We ran r2SCAN on Ag4HgP12 (space group P21/c) and found that its shear modulus is 27 GPa and its Young's modulus is 71 GPa.
When rhombohedral N2NbTc2 (space group R-3m, No. 166) is calculated with vdW-DF-cx, the density is 9.67 g/cm³, the energy above competing phases is 94 meV/atom and the states at Fermi level is 0.39 per eV per atom.
We ran r2SCAN+U on orthorhombic O4ScTa (space group Cmmm, No. 65) and found that its formation energy is -3.53 eV per atom.
We ran HSE06 on trigonal F4Ga2O (space group P-3c1, No. 165) and found that its calculated least direct gap is 5.05 eV.